Calculated properties

ThRu<sub>2</sub>Ge<sub>2</sub> (thorium ruthenium germanide) in I4/mmm; r2SCAN, from the optical spectrum; plasma energy of the free electrons 4.34 eV
keithconnite (Pd<sub>20</sub>Te<sub>7</sub>); r2SCAN, harmonic; root-mean-square displacement of Te along one axis at 298 K by r2SCAN 0.0979 Å